Calculated properties

Q: What does r²SCAN+rVV10 give for the reaction Hf(OtBu)4 → C16H35HfO4* + H* (by C-H scission; Hf(OtBu)4 = tetrakis(tert-butoxo)hafnium) at a full inhibitor layer of trimethoxy(propyl)silane (bound by Si(nPr)(OMe)3 → SiC5H13O2* + CH2O* + ½ H2; 2.0 per nm²), less one molecule per cell, on bare (110) face of tungsten (surface cell area 1.48 nm²) (remark: the reference layer relaxed to a lower form)?
A: The QTAIM charge of the reacting W atom at the transition state is 0.25 e, the QTAIM charge of the reacting C atom at the transition state is -0.24 e and the QTAIM charge of the reacting H atom at the transition state is -0.15 e.

Q: What does r²SCAN+rVV10 give for the reaction WCl5 → WCl4* + Cl* on bare (0001) face of cobalt (surface cell area 0.84 nm²)?
A: The QTAIM charge of the reacting W atom at the transition state is 1.57 e and the QTAIM charge of the reacting Cl atom at the transition state is -0.57 e.

Task: estimate the r²SCAN+rVV10 result for the etch step CH3F(g) → CH3 (on 1 O) + F (on 1 W) (CH3F breaking its C-F bond) on bare m-WO3(001) surface (1.08 nm² supercell).
Answer: Bader atomic charge of the reacting tungsten atom in the transition-state structure 3.21 e, Bader atomic charge of the reacting oxygen atom in the transition-state structure -1.09 e, Bader atomic charge of the reacting carbon atom in the transition-state structure 0.22 e and Bader atomic charge of the reacting fluorine atom in the transition-state structure -0.67 e

Task: estimate the r²SCAN+rVV10 result for the reaction H2 → H* + H* on bare WC(0001), ending in W (surface cell area 0.88 nm²).
Answer: QTAIM charge of the reacting W atom at the transition state 0.93 e